Calculated properties

We ran r2SCAN+rVV10 on O-deficient, Fe-doped monoclinic Hf0.5Zr0.5O2 (P21/c), 18.8% of cation sites holding Fe and 4.69% of O sites empty for charge neutrality (cell and ions relaxed to zero stress, single Hf13Zr13Fe6O61 SQS cell) (remark: an electronic state is unsure) and found that its mean Born dynamical charge of Fe is 3.61 e, its mean Born dynamical charge of Hf is 5.16 e, its mean Born dynamical charge of Zr is 5.27 e and its mean Born dynamical charge of O is -2.58 e.
When iron-doped tetragonal ZrO2 (space group P42/nmc) with Fe on 18.8% of its cation sites and compensating vacancies on 4.69% of its O sites (cell and ions relaxed to zero stress, single Zr26Fe6O61 SQS cell) is calculated with r2SCAN+rVV10 (remark: the tetragonal cell is distorted, and is tetragonal only on average), the mean Born dynamical charge of Fe is 3.56 e, the mean Born dynamical charge of Zr is 5.40 e and the mean Born dynamical charge of O is -2.65 e.